Within HISS+SOC, the AgSbSe(010) surface in No. 62 (8.6 Å thick) (remark: doubtful: it includes the strain energy of another functional's geometry) is found to have a surface energy per unit area of 0.44 J/m2.